DFT results

rhombohedral NaFeO3 (#148) was studied in HSE06, where its computed VBM–CBM gap equals 2.49 eV.